First-principles data

We ran DFT-LDA on Sn6B3O9Br2Cl (R3) (remark: doubtful: it includes the strain energy of another functional's geometry) and found that its excess enthalpy over a mechanical mixture of P321 Sn$_{2}$BO$_{3}$Br and P321 Sn$_{2}$BO$_{3}$Cl is 1.972 meV per atom.